## sinoite (disilicon dinitride oxide), interstitial B (B$_\text{i}$) diffusion, path: the lowest for long-range travel along one line, charge +3
DFT (r2SCAN) results
remark: a rival form or path lies close; not checked against measurements
lowest principal value of the saddle's elastic dipole less the ground state's orientation average (positive if it expands the crystal): -12.1 eV
middle principal value of the saddle's elastic dipole less the ground state's orientation average (positive if it expands the crystal): -5.2 eV
highest principal value of the saddle's elastic dipole less the ground state's orientation average (positive if it expands the crystal): 14.8 eV